{"formula": "V₆RuPd", "sg": "Pm3̄", "case": "neutral Ru on the vanadium site (Ru_V), 32-atom cell", "xc": "DFT-r2SCAN", "mean outward shift of the defect site's first shell of neighbours [Å]": 0.007, "largest shift of a host atom [Å]": 0.049}
{"formula": "Co₂Pt₂Cu (010) surface", "sg": "Imm2", "case": "5.4 Å film", "xc": "DFT-r2SCAN", "density of states within about 0.2 eV of the Fermi level [states/eV per atom]": 0.743, "spin polarisation near the Fermi level [%]": -44.89, "largest spin moment on one atom [μB]": 2.213}
{"formula": "La₂PtGa", "sg": "P2₁/m", "xc": "DFT-HSE06", "density of states within about 0.4 eV of the Fermi level [states/eV per atom]": 0.718}
{"formula": "Sr2RhPt3Si4", "sg": "P-4m2", "case": "neutral Pt vacancy (4-fold site), 30-atom cell, from the pure elements", "xc": "DFT-r2SCAN", "formation energy [eV]": 2.8}
{"formula": "LaCu2Sb2", "sg": "Cmme", "xc": "DFT-r2SCAN", "lattice constant a [Å]": 6.574, "lattice constant b [Å]": 6.616, "lattice constant c [Å]": 10.10}
{"formula": "SrSiO₃ (010) surface", "sg": "Pna2₁", "case": "5.6 Å film", "xc": "optB86b-vdW", "ionization potential [eV]": 5.4}
{"formula": "TiNi₂CuAl₂", "sg": "Amm2", "case": "neutral B interstitial (Bᵢ), 24-atom cell, from the pure elements", "xc": "r2SCAN+rVV10", "formation energy [eV]": 1.6}
{"formula": "LiF", "case": "neutral native Li interstitial (Liᵢ), 32-atom cell", "measured": "undoped LiF (Fm-3m): band gap = 13.7 eV (single crystal, direct)", "xc": "DFT-r2SCAN", "calculated widest gap near the Fermi level [eV]": 8.098, "calculated gap between filled and empty levels [eV]": 1.759}
{"formula": "MgZrNb₂O₈", "sg": "P2", "case": "neutral O monovacancy (V_O) (site 3 of 4), 48-atom cell", "xc": "DFT-PBEsol", "remark": "doubtful: two programs disagree under PBEsol", "net spin moment of the cell [μB]": 2}
{"formula": "BaAg2VS4", "sg": "I222", "xc": "LDA+SOC", "net magnetic moment [μB per atom]": 0.1}
{"formula": "SrSnS2F", "sg": "P4/nmm", "xc": "PET-MAD-S 1.6 (machine-learned potential)", "lowest optical phonon at the zone centre (negative if imaginary) [cm⁻¹]": 38.29}
{"formula": "beta-Cr2N", "sg": "P-31m", "case": "W substituting for Cr, 1 in 18", "xc": "HISS+SOC", "density of states within about 0.4 eV of the Fermi level [states/eV per atom]": 0.317}
{"formula": "Ti₇Nb₃", "sg": "C2/m", "xc": "DFT-HSE06", "density of states within about 0.2 eV of the Fermi level [states/eV per atom]": 1.079}
{"formula": "Sc4N2Te3", "sg": "Pnma", "case": "Cl substituting for Te (4-fold site), 1 in 12", "xc": "DFT-r2SCAN", "calculated widest gap near the Fermi level [eV]": 1.272, "calculated gap between filled and empty levels [eV]": 0.000}
{"formula": "BaPtIn3", "sg": "P4/nmm", "xc": "DFT-PBEsol", "volume [Å³ per atom]": 26}
{"formula": "BSiGeP", "sg": "P4̄", "xc": "PET-OMat-S (machine-learned potential)", "volume [Å³ per atom]": 16}
{"formula": "Mg₅Pd₄Ni", "sg": "P4/mmm", "case": "Co dopant on a Pd site (Co_Pd) (next to 8 Mg, 1 Ni and 5 Pd), 1 in 16", "xc": "r2SCAN+rVV10", "density of states within about 0.4 eV of the Fermi level [states/eV per atom]": 0.368}
{"formula": "Au2Al", "case": "(110) film, about 10 Å thick", "xc": "DFT-HSE06", "work function [eV]": 4.6}
{"formula": "SnB2TiO6", "sg": "R-3", "case": "Zr substituting for Ti, 1 in 4", "xc": "DFT-r2SCAN", "remark": "doubtful: the cell isn't fully relaxed", "substitution energy [eV]": -1.3}
{"formula": "Mg₂Cd₂S₃Se", "sg": "R3m", "case": "neutral Mg monovacancy (V_Mg) (next to 3 S and 1 Se), 32-atom cell", "xc": "DFT-PBEsol", "calculated widest gap near the Fermi level [eV]": 1.572, "calculated gap between filled and empty levels [eV]": 0.000}
{"formula": "Ni2InSn2", "sg": "Pmmn", "case": "(100) surface, 6.6 Å film", "xc": "r2SCAN+rVV10", "density of states within about 0.2 eV of the Fermi level [states/eV per atom]": 0.490}
{"formula": "delafossite AgInO₂", "sg": "R3̄m", "case": "Zr dopant on an In site (Zr_In), 1 in 7", "measured": "undoped AgInO2 (α, delafossite, R-3m): band gap = 1.9 eV", "xc": "r2SCAN+SOC", "calculated widest gap near the Fermi level [eV]": 0.932, "calculated gap between filled and empty levels [eV]": 0.000}
{"formula": "Cs₂CaCd₂Te₄", "sg": "P1̄", "case": "Sr dopant on a Cs site (Sr_Cs), 1 in 8", "xc": "DFT-PBEsol", "remark": "doubtful", "substitution energy [eV]": 0.5}
{"formula": "Fe₃Pt₂Ni₅", "sg": "P4/mmm", "xc": "DFT (LDA)", "density of states within about 0.4 eV of the Fermi level [states/eV per atom]": 1.187, "spin polarisation near the Fermi level [%]": -33.40, "largest spin moment on one atom [μB]": 2.616}
{"formula": "NbPd6Zn", "sg": "P4/mmm", "case": "neutral Nb vacancy, 32-atom cell, from the pure elements", "xc": "DFT-PBEsol", "formation energy [eV]": 3.9}
{"formula": "NaBi₃O₄Br₂ (110) surface", "sg": "Amm2", "case": "7.8 Å film", "xc": "N12", "electron affinity [eV]": 2.8}
{"formula": "Sr₄SbTe₃", "sg": "Pm3̄m", "case": "neutral Sr monovacancy (V_Sr) (next to 6 Te), 32-atom cell, from the pure elements", "xc": "r2SCAN+SOC", "formation energy [eV]": 6.2}
{"formula": "ferroelectric orthorhombic HfO₂", "case": "Si dopant on an O site (Si_O) (3-fold site), 1 in 16", "measured": "undoped HfO2 (phase not stated): band gap = 5.6 eV", "xc": "DD-r2SCANH", "calculated widest gap near the Fermi level [eV]": 3.390, "calculated gap between filled and empty levels [eV]": 3.390}
{"formula": "Ir₃PtAl₄ (110) surface", "sg": "P4/mmm", "case": "6.2 Å film", "xc": "MS-PBEl", "remark": "doubtful: it includes the strain energy of another functional's geometry", "surface energy [J/m²]": 2.3}
{"formula": "La₅IrGa₂", "sg": "Pbam", "case": "neutral La monovacancy (V_La) (next to 2 Ir), 32-atom cell, from the pure elements", "xc": "PET-MAD-S 1.6 (machine-learned potential)", "formation energy [eV]": 1.8}
{"formula": "Sr₂Ir₂Si (100) surface", "sg": "C2/c", "case": "9.6 Å film", "xc": "vdW-DF-cx", "density of states within about 0.2 eV of the Fermi level [states/eV per atom]": 0.705}
{"formula": "Hf₃ZrC₂N₂", "sg": "R3m", "xc": "r2SCAN+SOC", "density of states within about 0.4 eV of the Fermi level [states/eV per atom]": 0.221}